Calculated properties

Crystal; Symmetry; Case; Method; Remark; Result
In2AlAs3 (indium aluminum arsenide); No. 119; O(As), Wyckoff position 4f (0, 0.5, 0.57); DFT-HSE06; -; "transition level (+1/-1) above Ev 0.79 eV; transition level (+1/-1) below Ec 0.33 eV"
Se2O5; P21/c; O vacancy, site 4e at 0.21 0.61 0.88; DD-RSH-CAM; From another starting structure this defect rearranged the whole cell, so a lower form exists, its energies are upper limits, and its levels may be wrong; "transition level (+2/0) above Ev 1.95 eV; transition level (+2/0) below Ec 4.54 eV"
Ga2SbAs; I-42d; interstitial Sb; DFT-HSE06; -; "transition level (+1/-1) above Ev 0.72 eV; transition level (+1/-1) below Ec 0.35 eV"
TeO2; C2/c; Cr on Te's site; DFT-HSE06; -; "donor level (+1/0) above Ev 0.27 eV; donor ionization energy (+1/0) 3.50 eV; acceptor ionization energy (0/-1) 1.29 eV; acceptor level (0/-1) below Ec 2.48 eV"
yttrium oxytungstate (Y2WO6); No. 19; W(Y), site at 0.02 0.1 0.47, multiplicity 4, Wyckoff letter a; r2SCAN with HSE06 band edges; -; "triple donor level (+3/+2) above Ev 3.39 eV; triple donor level (+3/+2) below Ec 1.60 eV; double donor level (+2/+1) above Ev 3.72 eV; double donor level (+2/+1) below Ec 1.26 eV; donor level (+1/0) above Ev 4.05 eV; donor ionization energy (+1/0) 0.94 eV"
LaHPo; No. 187; Ti(La); DD-RSH-CAM; -; "donor level (+1/0) above Ev 0.85 eV; donor ionization energy (+1/0) 1.46 eV; acceptor ionization energy (0/-1) 1.54 eV; acceptor level (0/-1) below Ec 0.77 eV"
Ba2YGaTe5; Cmc21; Y vacancy; r2SCAN+rVV10 with HSE06 band edges; -; "transition level (+1/-2) above Ev 0.73 eV; transition level (+1/-2) below Ec 0.35 eV; triple acceptor level (-2/-3) above Ev 0.84 eV; triple acceptor level (-2/-3) below Ec 0.24 eV"
stannite CuZn2InS4; I-42m; S vacancy; DFT-HSE06; -; "transition level (+2/0) above Ev 0.52 eV; transition level (+2/0) below Ec 1.53 eV"
Tb3WO6(BO3); P63; W vacancy; DFT-HSE06; "further charges may be stable; 4f levels left out"; "transition level (+3/0) above Ev 1.85 eV; transition level (+3/0) below Ec 3.01 eV; transition level (0/-2) above Ev 1.90 eV; transition level (0/-2) below Ec 2.96 eV"
LiBeP (lithium beryllium phosphide); No. 129; vanadium atom occupying a lithium lattice site; DD-RSH-CAM; -; "donor level (+1/0) above Ev 1.45 eV; donor ionization energy (+1/0) 0.48 eV"
chalcopyrite InGaAs2; -; O(As); DFT-HSE06; further charges may be stable; "transition level (+1/-1) above Ev 0.72 eV; transition level (+1/-1) below Ec 0.14 eV"
YSbS3; No. 11; Sn(Sb); DFT-HSE06; -; "donor level (+1/0) above Ev 0.17 eV; donor ionization energy (+1/0) 1.22 eV; acceptor ionization energy (0/-1) 0.28 eV; acceptor level (0/-1) below Ec 1.10 eV"
Cu2HgSiTeS3; No. 8; F(S), crystallographic site 4b, atomic coordinates (0.35, 0.28, 0.21); DD-RSH-CAM; further charges may be stable; "transition level (+1/-1) above Ev 1.27 eV; transition level (+1/-1) below Ec 0.19 eV"
SrTaF7 (strontium tantalum fluoride); No. 11; W(Ta); r2SCAN with HSE06 band edges; Its formation energy is below zero at every Fermi level, so either the crystal takes up this defect in bulk, or a competing phase that would limit it isn't listed; "donor level (+1/0) above Ev 4.86 eV; donor ionization energy (+1/0) 2.99 eV; acceptor ionization energy (0/-1) 6.33 eV; acceptor level (0/-1) below Ec 1.52 eV"
gallium arsenide (GaAs); -; H(i); DFT-HSE06; -; "transition level (+1/-1) above Ev 0.90 eV; transition level (+1/-1) below Ec 0.45 eV"
magnesium diselenite (MgSe2O5); No. 60; vanadium atom occupying a magnesium lattice site; r2SCAN with HSE06 band edges; -; "double donor level (+2/+1) above Ev 0.94 eV; double donor level (+2/+1) below Ec 3.45 eV; donor level (+1/0) above Ev 2.73 eV; donor ionization energy (+1/0) 1.67 eV; transition level (0/-2) above Ev 3.41 eV; transition level (0/-2) below Ec 0.99 eV"
In6MoO12; R-3; Mo on In's site; r2SCAN with HSE06 band edges; further charges may be stable; "transition level (+2/0) above Ev 3.22 eV; transition level (+2/0) below Ec 0.45 eV"
In3GaP4 (indium gallium phosphide); No. 215; In(i); r2SCAN with HSE06 band edges; -; "triple donor level (+3/+2) above Ev 0.35 eV; triple donor level (+3/+2) below Ec 1.22 eV; double donor level (+2/+1) above Ev 0.63 eV; double donor level (+2/+1) below Ec 0.94 eV"
Sr2BiScO6 (strontium bismuth scandium oxide); No. 14; V(Bi); r2SCAN with HSE06 band edges; -; "triple donor level (+3/+2) above Ev 1.53 eV; triple donor level (+3/+2) below Ec 2.17 eV"
GaAlSb2; R3m; interstitial H; DD-RSH-CAM; -; "transition level (+1/-1) above Ev 0.46 eV; transition level (+1/-1) below Ec 0.70 eV"
Y3Cu3Sb4 (yttrium copper antimonide); No. 220; V(Y); DFT-HSE06; further charges may be stable; "acceptor ionization energy (0/-1) 0.01 eV; acceptor level (0/-1) below Ec 0.61 eV; transition level (-1/-3) above Ev 0.18 eV; transition level (-1/-3) below Ec 0.45 eV"
strontium pyrovanadate (Sr2V2O7); No. 12; Vac(O), 2c site (0, 0, 0.5); r2SCAN with HSE06 band edges; further charges may be stable; "double donor level (+2/+1) above Ev 3.24 eV; double donor level (+2/+1) below Ec 1.65 eV"
lutetium niobate (LuNbO4); No. 13; Nb(i); r2SCAN with HSE06 band edges; -; "double donor level (+2/+1) above Ev 3.20 eV; double donor level (+2/+1) below Ec 1.77 eV; donor level (+1/0) above Ev 3.83 eV; donor ionization energy (+1/0) 1.14 eV; acceptor ionization energy (0/-1) 4.21 eV; acceptor level (0/-1) below Ec 0.76 eV"
α-quartz germanium dioxide; No. 152; F(O)–P(Ge) pair; DFT-HSE06; F_O–P_Ge(0) has rearranged away from the named sites; "transition level (+2/0) above Ev 3.73 eV; transition level (+2/0) below Ec 1.82 eV"